Relaxed structures from a DFT study of an adatom of In on free-standing monolayer GaSe

They can include metastable forms and reference structures, such as a clean host or a free molecule. Learned potentials proposed many of the starting structures, and made any amorphous part.

A slab (Ga72InSe72, charge +1), relaxed in r2SCAN+rVV10:
145
Lattice="22.5035 0 0 -11.2517 19.4886 0 0 0 21" pbc="T T F"
Se 9.376 11.895 7.038
Se 7.475 15.142 7.004
Se 11.278 15.142 7.003
Se -9.365 18.412 7.038
Se 5.613 18.412 7.037
Se 9.376 18.435 7.002
Se 0.004 2.177 7.051
Se 3.755 2.169 7.06
Se 7.503 2.166 7.063
Se 11.25 2.165 7.062
Se 14.997 2.169 7.059
Se 18.748 2.177 7.05
Se -1.875 5.418 7.06
Se 1.876 5.416 7.062
Se 5.625 5.413 7.063
Se 9.376 5.411 7.062
Se 13.127 5.413 7.062
Se 16.876 5.416 7.061
Se -3.75 8.662 7.064
Se -0.001 8.661 7.064
Se 3.748 8.658 7.063
Se 7.499 8.655 7.06
Se 11.253 8.655 7.058
Se 15.005 8.658 7.062
Se -5.621 11.906 7.06
Se -1.875 11.908 7.065
Se 1.871 11.906 7.062
Se 5.617 11.899 7.051
Se 13.135 11.899 7.051
Se -7.489 15.155 7.052
Se -3.747 15.156 7.063
Se -0.004 15.156 7.063
Se 3.738 15.155 7.052
Se -5.62 18.407 7.06
Se -1.876 18.405 7.063
Se 1.869 18.406 7.06
Ga 9.377 16.24 8.064
Ga 0.008 0.006 8.176
Ga 3.762 0.006 8.213
Ga 7.506 0.003 8.224
Ga 11.246 0.003 8.223
Ga 14.99 0.006 8.212
Ga 18.745 0.006 8.175
Ga 5.632 3.25 8.223
Ga 9.376 3.247 8.225
Ga 13.121 3.25 8.223
Ga -1.876 3.255 8.211
Ga 1.883 3.255 8.219
Ga 16.869 3.255 8.217
Ga -3.752 6.498 8.223
Ga 0.001 6.498 8.224
Ga 3.752 6.494 8.225
Ga 7.502 6.489 8.223
Ga 11.251 6.489 8.223
Ga 15 6.494 8.224
Ga -5.625 9.742 8.223
Ga -1.875 9.744 8.226
Ga 1.873 9.741 8.224
Ga 5.624 9.734 8.219
Ga 9.377 9.73 8.212
Ga 13.129 9.733 8.217
Ga -7.494 12.988 8.211
Ga -3.748 12.991 8.224
Ga -0.003 12.991 8.225
Ga 3.744 12.988 8.212
Ga 7.499 12.981 8.177
Ga 11.253 12.981 8.177
Ga -9.367 16.243 8.178
Ga -5.616 16.243 8.219
Ga -1.876 16.242 8.225
Ga 1.865 16.243 8.219
Ga 5.616 16.243 8.177
Ga 9.378 16.241 10.477
Ga 0.056 0.029 10.611
Ga 3.778 0.015 10.647
Ga 14.974 0.015 10.646
Ga 18.697 0.029 10.61
Ga -1.875 3.254 10.641
Ga 16.866 3.257 10.65
Ga 9.377 9.711 10.646
Ga 13.129 9.729 10.65
Ga 7.503 12.928 10.611
Ga 11.249 12.93 10.611
Ga -7.495 12.988 10.642
Ga 3.745 12.989 10.643
Ga -9.324 16.273 10.612
Ga 5.572 16.273 10.612
Ga 7.509 0.004 10.656
Ga 11.244 0.004 10.656
Ga 9.376 3.247 10.657
Ga 1.886 3.257 10.651
Ga 5.634 3.251 10.655
Ga 13.119 3.251 10.655
Ga -3.752 6.497 10.655
Ga 0 6.497 10.656
Ga 3.753 6.494 10.657
Ga 7.501 6.486 10.655
Ga 11.251 6.486 10.655
Ga 15 6.494 10.656
Ga -5.625 9.742 10.655
Ga -1.875 9.744 10.658
Ga 1.874 9.742 10.656
Ga 5.623 9.73 10.651
Ga -3.749 12.991 10.656
Ga -0.002 12.992 10.656
Ga -5.613 16.245 10.651
Ga -1.875 16.242 10.657
Ga 1.862 16.245 10.651
Se 7.522 15.168 11.709
Se 11.232 15.168 11.711
Se 9.376 18.384 11.709
Se 0 2.158 11.803
Se 3.754 2.168 11.816
Se 7.502 2.165 11.82
Se 11.251 2.165 11.82
Se 14.999 2.168 11.816
Se 18.752 2.158 11.802
Se -1.876 5.407 11.814
Se 1.875 5.412 11.819
Se 5.626 5.412 11.821
Se 9.376 5.412 11.82
Se 13.126 5.413 11.82
Se 16.877 5.412 11.818
Se -3.752 8.66 11.819
Se 0 8.66 11.819
Se 3.751 8.661 11.819
Se 7.5 8.656 11.816
Se 11.253 8.656 11.816
Se 15.001 8.661 11.818
Se -5.631 11.912 11.815
Se -1.876 11.91 11.819
Se 1.88 11.912 11.815
Se 5.631 11.912 11.805
Se 9.377 11.899 11.802
Se 13.121 11.912 11.803
Se -7.507 15.16 11.804
Se -3.752 15.157 11.819
Se 0.001 15.158 11.819
Se 3.756 15.16 11.805
Se -9.369 18.41 11.803
Se -5.622 18.407 11.816
Se -1.876 18.406 11.821
Se 1.871 18.407 11.816
Se 5.618 18.411 11.802
In 9.376 16.246 13.998

A slab (Ga72InSe72, charge +1), relaxed in r2SCAN+rVV10:
145
Lattice="22.5035 0 0 -11.2517 19.4886 0 0 0 21" pbc="T T F"
Se 0.011 2.171 7.022
Se 18.743 2.171 7.022
Se -1.874 5.435 7.022
Se -9.357 18.395 7.021
Se 5.607 18.394 7.022
Se 9.377 18.393 7.021
Se 3.759 2.166 7.052
Se 7.505 2.166 7.054
Se 11.25 2.166 7.055
Se 14.995 2.166 7.052
Se 1.881 5.419 7.051
Se 5.63 5.415 7.055
Se 9.377 5.414 7.055
Se 13.125 5.415 7.057
Se 16.874 5.42 7.052
Se -3.752 8.667 7.053
Se 0.003 8.667 7.052
Se 3.753 8.663 7.054
Se 7.503 8.661 7.055
Se 11.252 8.661 7.056
Se 15.001 8.663 7.055
Se -5.625 11.909 7.055
Se -1.875 11.911 7.054
Se 1.876 11.91 7.055
Se 5.626 11.907 7.054
Se 9.378 11.906 7.056
Se 13.129 11.907 7.055
Se 7.499 15.15 7.051
Se 11.256 15.15 7.052
Se -7.497 15.153 7.054
Se -3.749 15.156 7.054
Se -0.001 15.157 7.054
Se 3.747 15.153 7.052
Se -5.619 18.405 7.053
Se -1.875 18.405 7.055
Se 1.87 18.404 7.052
Ga -1.875 3.264 8.14
Ga -11.236 19.48 8.14
Ga 7.488 19.48 8.139
Ga 7.507 0.001 8.215
Ga 11.248 0.001 8.215
Ga 1.884 3.252 8.188
Ga 5.637 3.253 8.214
Ga 9.377 3.251 8.216
Ga 13.117 3.253 8.215
Ga 16.87 3.252 8.187
Ga -3.751 6.504 8.202
Ga 0.002 6.504 8.201
Ga 3.761 6.502 8.213
Ga 7.506 6.498 8.217
Ga 11.248 6.498 8.218
Ga 14.994 6.503 8.215
Ga -5.629 9.747 8.216
Ga -1.874 9.749 8.213
Ga 1.88 9.747 8.215
Ga 5.629 9.742 8.216
Ga 9.377 9.739 8.217
Ga 13.125 9.742 8.217
Ga -7.5 12.987 8.216
Ga -3.75 12.992 8.216
Ga 0 12.992 8.216
Ga 3.75 12.987 8.215
Ga 7.501 12.98 8.214
Ga 11.254 12.98 8.215
Ga -9.369 16.236 8.202
Ga -5.621 16.238 8.213
Ga -1.875 16.24 8.216
Ga 1.872 16.237 8.212
Ga 5.62 16.235 8.201
Ga 9.377 16.231 8.187
Ga -7.493 19.485 8.201
Ga 3.743 19.485 8.201
Ga 3.764 0 10.635
Ga 7.507 0.001 10.647
Ga 11.248 0.001 10.647
Ga 14.988 0 10.634
Ga -1.873 3.298 10.564
Ga 1.949 3.29 10.624
Ga 5.646 3.256 10.646
Ga 9.377 3.252 10.649
Ga 13.108 3.256 10.647
Ga 16.805 3.29 10.624
Ga -3.757 6.507 10.635
Ga 0.008 6.508 10.634
Ga 3.768 6.509 10.646
Ga 7.507 6.499 10.649
Ga 14.987 6.509 10.648
Ga -5.629 9.747 10.648
Ga -1.874 9.749 10.645
Ga 1.88 9.747 10.647
Ga 5.63 9.742 10.649
Ga 9.378 9.738 10.65
Ga 13.125 9.742 10.65
Ga -7.499 12.987 10.648
Ga -3.749 12.992 10.649
Ga 0 12.992 10.648
Ga 3.75 12.987 10.647
Ga 7.499 12.971 10.647
Ga 11.256 12.971 10.648
Ga -9.369 16.23 10.635
Ga -5.621 16.238 10.645
Ga -1.875 16.24 10.648
Ga 1.872 16.237 10.644
Ga 5.619 16.227 10.634
Ga 9.377 16.155 10.623
Ga -11.206 19.464 10.564
Ga 7.46 19.463 10.562
Ga 11.247 6.499 10.65
Se -0.005 2.161 11.722
Se 18.759 2.162 11.72
Se 9.377 18.412 11.72
Se 3.76 2.164 11.807
Se 7.505 2.165 11.813
Se 11.249 2.164 11.814
Se 14.994 2.164 11.808
Se -1.874 5.406 11.793
Se 1.88 5.422 11.807
Se 5.63 5.415 11.812
Se 9.377 5.413 11.814
Se 13.125 5.415 11.813
Se 16.876 5.421 11.808
Se -3.749 8.658 11.806
Se 0.001 8.659 11.806
Se 3.753 8.664 11.813
Se 7.502 8.661 11.813
Se 11.252 8.661 11.814
Se 15.002 8.664 11.814
Se -5.625 11.91 11.812
Se -1.874 11.908 11.81
Se 1.876 11.91 11.811
Se 5.625 11.906 11.813
Se 9.377 11.906 11.813
Se 13.13 11.907 11.814
Se -7.503 15.159 11.806
Se -3.751 15.158 11.811
Se 0.001 15.158 11.81
Se 3.753 15.159 11.806
Se 7.496 15.15 11.807
Se 11.258 15.151 11.808
Se -9.382 18.41 11.795
Se -5.627 18.407 11.806
Se -1.874 18.405 11.811
Se 1.878 18.406 11.806
Se 5.633 18.409 11.79
In 20.63 1.08 13.979

A slab (Ga72InSe72, net moment 1 μB), relaxed in r2SCAN+rVV10:
145
Lattice="22.5035 0 0 -11.2517 19.4886 0 0 0 21" pbc="T T F"
Se 7.544 2.127 6.949
Se 5.613 5.47 6.95
Se 3.804 2.196 7.012
Se 11.266 2.161 7.021
Se 15.011 2.164 7.031
Se 18.762 2.165 7.041
Se -1.875 5.419 7.041
Se 9.372 5.411 7.011
Se 13.129 5.413 7.025
Se 16.88 5.413 7.041
Se -3.75 8.661 7.046
Se -0.001 8.66 7.048
Se 3.745 8.672 7.034
Se 7.505 8.677 7.021
Se 11.252 8.663 7.025
Se 15.004 8.663 7.036
Se -5.626 11.91 7.046
Se -1.876 11.909 7.048
Se 1.872 11.912 7.042
Se 5.625 11.917 7.034
Se 9.379 11.918 7.031
Se 13.128 11.911 7.041
Se -7.496 15.155 7.041
Se -3.753 15.158 7.048
Se 0.001 15.154 7.042
Se 3.751 15.158 7.04
Se 7.504 15.161 7.042
Se 11.256 15.166 7.04
Se -1.869 18.395 7.034
Se 1.881 18.402 7.034
Se 5.63 18.407 7.041
Se 9.374 18.404 7.026
Se 0.031 2.182 7.076
Se 1.875 5.411 7.057
Se -9.347 18.424 7.077
Se -5.628 18.407 7.057
Ga 7.514 0.013 8.183
Ga 11.255 0.001 8.187
Ga 15.001 0.002 8.195
Ga 18.756 0 8.197
Ga 3.788 0.068 8.211
Ga 1.954 3.246 8.211
Ga 9.364 3.236 8.16
Ga 13.129 3.247 8.186
Ga 16.878 3.246 8.196
Ga -1.87 3.256 8.196
Ga 5.73 3.308 8.158
Ga -3.752 6.497 8.203
Ga 0.001 6.495 8.207
Ga 3.769 6.501 8.184
Ga 7.484 6.491 8.16
Ga 11.243 6.491 8.177
Ga 14.996 6.495 8.193
Ga -1.874 9.744 8.206
Ga 1.877 9.748 8.202
Ga 5.629 9.747 8.187
Ga 9.376 9.746 8.186
Ga 13.123 9.739 8.192
Ga 16.876 9.743 8.202
Ga -7.501 12.991 8.203
Ga -3.751 12.993 8.206
Ga 0.001 12.993 8.205
Ga 3.75 12.992 8.199
Ga 7.502 12.991 8.195
Ga 11.25 12.994 8.196
Ga -9.367 16.241 8.196
Ga -5.626 16.242 8.207
Ga -1.871 16.24 8.202
Ga 1.875 16.24 8.199
Ga 5.625 16.24 8.199
Ga 9.378 16.243 8.197
Ga 11.247 19.486 8.174
Ga 7.508 0.023 10.619
Ga 11.25 0.006 10.619
Ga 14.994 0.002 10.627
Ga 3.777 0.051 10.646
Ga 1.934 3.246 10.645
Ga 5.576 3.222 10.596
Ga 9.34 3.242 10.592
Ga 13.115 3.246 10.618
Ga 16.857 3.247 10.628
Ga 20.558 3.273 10.628
Ga -0.002 6.492 10.636
Ga 3.773 6.492 10.619
Ga 7.478 6.469 10.592
Ga 11.24 6.489 10.608
Ga 14.99 6.495 10.624
Ga 18.743 6.5 10.636
Ga -1.876 9.743 10.638
Ga 1.877 9.742 10.633
Ga 5.63 9.74 10.619
Ga 9.369 9.735 10.618
Ga 13.119 9.734 10.624
Ga 16.872 9.741 10.633
Ga -3.752 12.993 10.638
Ga 0 12.993 10.636
Ga 3.749 12.989 10.631
Ga 7.499 12.984 10.627
Ga 11.241 12.975 10.627
Ga 15.001 12.982 10.635
Ga -5.631 16.241 10.636
Ga -1.877 16.243 10.633
Ga 1.871 16.241 10.631
Ga 5.618 16.236 10.63
Ga 9.366 16.231 10.631
Ga 13.113 16.166 10.628
Ga 7.487 19.484 10.631
Ga 11.207 19.463 10.595
Se -0.02 2.164 11.736
Se -9.388 18.389 11.736
Se 7.488 2.174 11.778
Se 11.236 2.172 11.765
Se 14.989 2.166 11.788
Se 18.725 2.16 11.8
Se -1.884 5.417 11.805
Se 1.885 5.414 11.787
Se 5.628 5.4 11.779
Se 9.363 5.406 11.754
Se 13.115 5.412 11.777
Se 16.867 5.412 11.787
Se 7.5 8.646 11.765
Se -3.755 8.662 11.797
Se 0 8.656 11.796
Se 3.756 8.66 11.782
Se 11.245 8.652 11.777
Se 14.995 8.657 11.788
Se -5.628 11.905 11.796
Se -1.876 11.909 11.797
Se 1.875 11.908 11.795
Se 5.625 11.905 11.786
Se 9.37 11.898 11.788
Se 13.12 11.901 11.787
Se -7.503 15.148 11.806
Se 11.233 15.137 11.8
Se -3.755 15.16 11.796
Se -0.002 15.159 11.795
Se 3.746 15.155 11.791
Se 7.496 15.152 11.789
Se -5.621 18.413 11.787
Se -1.875 18.412 11.782
Se 1.87 18.408 11.786
Se 5.618 18.404 11.789
Se 9.367 18.4 11.804
Se 3.644 2.104 11.979
In 1.55 0.895 14.051

A slab (Ga72InSe72, net moment 1 μB), relaxed in r2SCAN+rVV10:
145
Lattice="22.5035 0 0 -11.2517 19.4886 0 0 0 21" pbc="T T F"
Se 3.742 2.227 6.947
Se 7.501 2.169 7.008
Se 11.258 2.171 7.023
Se 15.009 2.171 7.041
Se 18.757 2.177 7.041
Se -1.872 5.418 7.047
Se 1.873 5.43 7.032
Se 5.634 5.434 7.018
Se 9.382 5.421 7.023
Se 13.133 5.421 7.035
Se 16.882 5.42 7.046
Se -3.747 8.667 7.048
Se 0.001 8.67 7.041
Se 3.755 8.675 7.032
Se 7.509 8.676 7.03
Se 11.258 8.67 7.041
Se 15.007 8.669 7.046
Se -5.623 11.916 7.048
Se -1.87 11.911 7.041
Se 1.881 11.916 7.039
Se 5.634 11.919 7.041
Se 9.386 11.924 7.042
Se 13.136 11.914 7.043
Se -3.739 15.153 7.033
Se 0.011 15.159 7.033
Se 3.76 15.165 7.041
Se 7.503 15.162 7.027
Se -9.32 18.443 7.013
Se -5.58 18.373 6.952
Se -1.856 18.407 7.018
Se 1.889 18.41 7.03
Se 5.64 18.411 7.04
Se 0.003 2.169 7.055
Se -7.499 15.165 7.055
Se 11.286 15.183 7.076
Se 9.41 18.428 7.075
Ga 0.079 0.005 8.209
Ga 11.258 0.004 8.184
Ga 15.008 0.004 8.196
Ga 18.762 0.015 8.195
Ga 3.859 0.067 8.159
Ga 5.613 3.248 8.157
Ga 9.372 3.249 8.175
Ga -1.87 3.253 8.206
Ga 1.897 3.259 8.181
Ga 13.125 3.253 8.191
Ga 16.88 3.255 8.203
Ga -3.745 6.502 8.206
Ga 0.007 6.506 8.201
Ga 3.758 6.504 8.185
Ga 7.505 6.504 8.184
Ga 11.252 6.497 8.191
Ga 15.004 6.501 8.202
Ga 1.88 9.75 8.198
Ga 5.632 9.748 8.194
Ga 13.131 9.749 8.204
Ga -5.621 9.751 8.207
Ga -1.869 9.751 8.205
Ga 9.38 9.752 8.196
Ga -7.496 13.001 8.207
Ga -3.741 12.998 8.202
Ga 0.005 12.998 8.198
Ga 3.755 12.998 8.199
Ga 7.507 13.001 8.198
Ga 11.266 13.001 8.197
Ga -1.867 16.248 8.186
Ga 1.879 16.248 8.194
Ga 5.634 16.247 8.198
Ga 9.377 16.245 8.174
Ga -9.334 16.314 8.21
Ga -5.609 16.258 8.183
Ga -3.758 19.482 8.158
Ga 0.06 0.005 10.644
Ga 7.473 0 10.59
Ga 11.245 0.003 10.616
Ga 14.986 0.005 10.627
Ga 18.686 0.031 10.628
Ga -1.874 3.25 10.636
Ga 1.902 3.248 10.617
Ga 5.606 3.223 10.589
Ga 9.369 3.247 10.606
Ga 13.119 3.252 10.623
Ga 16.872 3.258 10.636
Ga -3.747 6.501 10.638
Ga 0.007 6.499 10.632
Ga 3.759 6.497 10.616
Ga 7.497 6.491 10.616
Ga 11.249 6.492 10.623
Ga 15.001 6.499 10.634
Ga -1.87 9.75 10.636
Ga 1.879 9.746 10.63
Ga 5.628 9.741 10.626
Ga 9.37 9.732 10.628
Ga 13.13 9.74 10.636
Ga -5.623 9.751 10.638
Ga 11.243 12.926 10.629
Ga -7.501 13 10.637
Ga -3.746 13 10.633
Ga 0.001 12.998 10.63
Ga 3.748 12.994 10.63
Ga 7.495 12.989 10.632
Ga 1.872 16.248 10.626
Ga 5.617 16.242 10.632
Ga 9.337 16.221 10.595
Ga -9.343 16.296 10.644
Ga -5.613 16.267 10.619
Ga -1.872 16.251 10.617
Ga -7.541 19.459 10.596
Se 11.245 15.148 11.737
Se 9.361 18.411 11.736
Se 0.013 2.173 11.785
Se 3.755 2.152 11.774
Se 7.493 2.164 11.752
Se 11.244 2.17 11.775
Se 14.995 2.17 11.787
Se 18.748 2.175 11.806
Se -1.871 5.415 11.796
Se 1.885 5.415 11.78
Se 5.628 5.401 11.762
Se 9.374 5.409 11.775
Se 13.124 5.415 11.788
Se 16.877 5.42 11.797
Se -3.747 8.667 11.797
Se 0.005 8.665 11.794
Se 3.755 8.661 11.785
Se 7.499 8.655 11.787
Se 11.25 8.658 11.788
Se 15.005 8.663 11.797
Se -5.625 11.918 11.796
Se -1.871 11.916 11.795
Se 1.876 11.912 11.79
Se 5.625 11.909 11.789
Se 9.362 11.894 11.801
Se 13.131 11.907 11.806
Se -7.49 15.172 11.788
Se -3.744 15.168 11.781
Se 0 15.165 11.785
Se 3.747 15.162 11.789
Se 7.496 15.158 11.805
Se -5.628 18.419 11.778
Se -1.884 18.418 11.764
Se 1.867 18.412 11.787
Se 5.602 18.406 11.801
Se -9.476 18.353 11.974
In 10.928 17.141 14.053

A slab (Ga72InSe72, net moment 1 μB), relaxed in r2SCAN+rVV10:
145
Lattice="22.5035 0 0 -11.2517 19.4886 0 0 0 21" pbc="T T F"
Se 7.443 8.653 6.948
Se 11.309 8.653 6.948
Se -0.002 2.171 7.044
Se 3.744 2.168 7.034
Se 7.5 2.174 7.027
Se 11.253 2.174 7.027
Se 15.008 2.168 7.033
Se 18.754 2.171 7.044
Se -1.875 5.422 7.043
Se 1.868 5.42 7.036
Se 5.614 5.412 7.022
Se 9.376 5.429 7.013
Se 13.139 5.412 7.022
Se 16.885 5.42 7.036
Se -3.746 8.673 7.043
Se -0.005 8.673 7.043
Se 3.736 8.672 7.035
Se 15.016 8.671 7.035
Se -5.627 11.922 7.049
Se 1.876 11.922 7.049
Se 9.376 11.856 7.012
Se -7.496 15.166 7.043
Se -3.751 15.168 7.048
Se 0 15.168 7.048
Se 3.745 15.166 7.043
Se -9.381 18.408 7.043
Se -5.627 18.415 7.044
Se -1.876 18.414 7.039
Se 1.876 18.415 7.044
Se 5.63 18.408 7.043
Se 9.376 18.419 7.029
Se -1.876 11.921 7.051
Se 5.628 11.922 7.059
Se 13.125 11.922 7.059
Se 7.502 15.133 7.079
Se 11.25 15.133 7.079
Ga -0.002 0.007 8.2
Ga 3.748 0.01 8.199
Ga 7.503 0.017 8.196
Ga 11.249 0.017 8.196
Ga 15.004 0.01 8.199
Ga 18.754 0.007 8.2
Ga -1.875 3.259 8.202
Ga 1.877 3.258 8.198
Ga 5.623 3.257 8.189
Ga 9.376 3.269 8.179
Ga 13.129 3.257 8.189
Ga 16.876 3.258 8.198
Ga -3.75 6.507 8.201
Ga 0 6.507 8.201
Ga 3.749 6.503 8.189
Ga 7.496 6.524 8.16
Ga 11.257 6.524 8.16
Ga 15.003 6.503 8.189
Ga 9.376 9.627 8.158
Ga 5.63 9.736 8.184
Ga 13.122 9.736 8.184
Ga -5.623 9.751 8.204
Ga -1.876 9.753 8.207
Ga 1.872 9.751 8.204
Ga 7.543 12.934 8.212
Ga 11.21 12.934 8.212
Ga -7.502 13.002 8.208
Ga -3.752 13.003 8.209
Ga 0.001 13.003 8.209
Ga 3.751 13.002 8.208
Ga -9.372 16.242 8.198
Ga 5.621 16.242 8.198
Ga -5.624 16.252 8.206
Ga -1.876 16.254 8.205
Ga 1.873 16.252 8.206
Ga 9.376 16.256 8.176
Ga 0.003 0.024 10.634
Ga 3.76 0.029 10.631
Ga 7.506 0.022 10.627
Ga 11.247 0.022 10.627
Ga 14.992 0.029 10.631
Ga 18.75 0.024 10.634
Ga -1.876 3.267 10.633
Ga 1.881 3.265 10.63
Ga 5.63 3.271 10.62
Ga 9.376 3.272 10.61
Ga 13.122 3.27 10.62
Ga 16.871 3.265 10.63
Ga -3.753 6.51 10.633
Ga 0.002 6.51 10.633
Ga 3.756 6.505 10.62
Ga 7.514 6.541 10.592
Ga 11.239 6.541 10.592
Ga 14.997 6.505 10.62
Ga 5.641 9.737 10.62
Ga 13.111 9.737 10.62
Ga -5.628 9.754 10.635
Ga -1.875 9.754 10.639
Ga 1.877 9.754 10.635
Ga 9.377 9.815 10.595
Ga -7.504 13.007 10.638
Ga -3.752 13.004 10.64
Ga 0.001 13.004 10.64
Ga 3.753 13.007 10.638
Ga 7.533 12.953 10.647
Ga 11.22 12.953 10.647
Ga -9.318 16.3 10.629
Ga -5.618 16.258 10.639
Ga -1.875 16.258 10.637
Ga 1.867 16.258 10.638
Ga 5.567 16.3 10.629
Ga 9.376 16.302 10.597
Se 7.491 15.187 11.736
Se 11.261 15.187 11.736
Se 0.002 2.183 11.792
Se 3.757 2.188 11.791
Se 7.506 2.187 11.78
Se 11.246 2.187 11.78
Se 14.995 2.188 11.791
Se 18.75 2.183 11.792
Se -1.875 5.429 11.794
Se 1.879 5.427 11.789
Se 5.639 5.435 11.766
Se 9.376 5.439 11.755
Se 13.113 5.434 11.766
Se 16.873 5.427 11.789
Se -3.752 8.673 11.797
Se 0.001 8.673 11.797
Se 3.755 8.669 11.783
Se 7.515 8.679 11.778
Se 11.238 8.679 11.778
Se 14.998 8.669 11.783
Se -5.63 11.923 11.799
Se -1.876 11.921 11.799
Se 1.879 11.923 11.798
Se 5.63 11.911 11.787
Se 13.123 11.911 11.787
Se -7.494 15.174 11.808
Se -3.748 15.172 11.8
Se -0.003 15.172 11.8
Se 3.743 15.174 11.808
Se -9.368 18.443 11.804
Se -5.622 18.427 11.791
Se -1.876 18.425 11.792
Se 1.871 18.427 11.791
Se 5.617 18.443 11.804
Se 9.376 18.426 11.807
Se 9.376 12.046 11.984
In 9.377 14.463 14.052

A slab (Ga72InSe72, charge +1), relaxed in HSE06:
145
Lattice="22.6561 0 0 -11.328 19.6207 0 0 0 21" pbc="T T F"
Se 0.004 2.19 7.009
Se 3.78 2.184 7.012
Se 7.554 2.181 7.011
Se 11.327 2.181 7.012
Se 15.101 2.184 7.012
Se 18.877 2.19 7.009
Se 9.44 5.449 7.012
Se -1.888 5.453 7.013
Se 1.889 5.453 7.014
Se 5.664 5.45 7.012
Se 13.216 5.45 7.013
Se 16.991 5.453 7.014
Se -3.776 8.721 7.015
Se 0 8.721 7.014
Se 3.775 8.719 7.014
Se 7.551 8.716 7.012
Se 11.33 8.716 7.012
Se 15.105 8.719 7.014
Se -5.661 11.989 7.013
Se -1.888 11.99 7.014
Se 1.885 11.989 7.013
Se 5.658 11.983 7.008
Se 9.44 11.979 6.999
Se 13.222 11.983 7.009
Se 7.527 15.247 6.969
Se 11.353 15.247 6.968
Se -7.542 15.259 7.008
Se -3.773 15.261 7.013
Se -0.002 15.261 7.013
Se 3.767 15.259 7.008
Se -9.43 18.537 6.999
Se -5.659 18.532 7.011
Se -1.888 18.531 7.012
Se 1.884 18.532 7.012
Se 5.654 18.537 6.999
Se 9.44 18.56 6.969
Ga 9.441 16.351 8.024
Ga 0.009 0.008 8.133
Ga 18.872 0.008 8.133
Ga 7.55 13.069 8.133
Ga 11.33 13.07 8.132
Ga -9.429 16.354 8.132
Ga 5.654 16.354 8.133
Ga 3.789 0.008 8.16
Ga 7.558 0.005 8.166
Ga 11.323 0.004 8.166
Ga 15.091 0.008 8.16
Ga -1.888 3.278 8.161
Ga 1.896 3.277 8.165
Ga 5.67 3.273 8.166
Ga 9.44 3.271 8.167
Ga 13.21 3.273 8.167
Ga 16.984 3.277 8.166
Ga -3.777 6.543 8.168
Ga 0.001 6.543 8.168
Ga 3.778 6.539 8.168
Ga 7.553 6.534 8.166
Ga 11.327 6.534 8.167
Ga 15.102 6.539 8.168
Ga -5.662 9.809 8.168
Ga -1.888 9.811 8.168
Ga 1.887 9.808 8.167
Ga 5.662 9.801 8.165
Ga 9.44 9.796 8.161
Ga 13.218 9.8 8.165
Ga -7.545 13.077 8.16
Ga -3.773 13.081 8.168
Ga -0.002 13.081 8.167
Ga 3.77 13.077 8.16
Ga -5.654 16.355 8.165
Ga -1.888 16.353 8.168
Ga 1.878 16.354 8.165
Ga 9.441 16.35 10.46
Ga 0.054 0.029 10.592
Ga 3.806 0.017 10.618
Ga 7.56 0.006 10.623
Ga 11.32 0.006 10.623
Ga 15.074 0.018 10.619
Ga 18.826 0.029 10.592
Ga -1.888 3.277 10.616
Ga 1.9 3.279 10.622
Ga 5.673 3.275 10.623
Ga 9.44 3.271 10.624
Ga 13.208 3.275 10.624
Ga 16.981 3.279 10.623
Ga -3.777 6.542 10.625
Ga 0.001 6.542 10.624
Ga 3.779 6.539 10.625
Ga 7.553 6.531 10.623
Ga 11.328 6.531 10.624
Ga 15.102 6.539 10.625
Ga -5.663 9.809 10.624
Ga -1.888 9.811 10.625
Ga 1.887 9.809 10.624
Ga 5.662 9.796 10.622
Ga 9.44 9.776 10.619
Ga 13.218 9.796 10.622
Ga 7.554 13.02 10.592
Ga 11.325 13.02 10.592
Ga -7.546 13.078 10.615
Ga -3.774 13.081 10.624
Ga -0.002 13.081 10.624
Ga 3.77 13.077 10.615
Ga -9.388 16.383 10.592
Ga -5.65 16.357 10.622
Ga -1.888 16.354 10.625
Ga 1.875 16.356 10.622
Ga 5.612 16.383 10.592
Se 7.574 15.274 11.689
Se 11.307 15.273 11.69
Se 9.44 18.505 11.689
Se 0.001 2.176 11.773
Se 3.781 2.185 11.78
Se 7.554 2.181 11.781
Se 11.326 2.181 11.781
Se 15.099 2.185 11.781
Se 18.879 2.176 11.773
Se -1.888 5.446 11.778
Se 9.44 5.449 11.781
Se 1.888 5.451 11.781
Se 5.665 5.45 11.782
Se 13.215 5.45 11.782
Se 16.992 5.451 11.782
Se -3.776 8.721 11.781
Se 0 8.72 11.78
Se 3.776 8.72 11.781
Se 7.551 8.715 11.78
Se 11.33 8.714 11.781
Se 15.104 8.72 11.782
Se -5.668 11.993 11.778
Se -1.888 11.991 11.78
Se 1.892 11.993 11.778
Se 5.667 11.992 11.773
Se 9.44 11.977 11.772
Se 13.212 11.992 11.772
Se -7.555 15.264 11.772
Se -3.775 15.261 11.781
Se 0 15.261 11.781
Se 3.779 15.263 11.772
Se -9.427 18.538 11.772
Se -5.658 18.533 11.78
Se -1.888 18.532 11.782
Se 1.882 18.533 11.78
Se 5.652 18.538 11.772
In 9.44 16.352 14.032
